Calculated properties

| crystal | symmetry | theory | mass density [g/cm³] | decomposition energy ΔEd (compound minus competing phases) [meV atom⁻¹] | atomisation energy per atom [eV per atom] |
|---|---|---|---|---|---|
| triclinic ZnSeF₆ | P-1 | r2SCAN+rVV10 | 3.84 | 28 | 3.31 |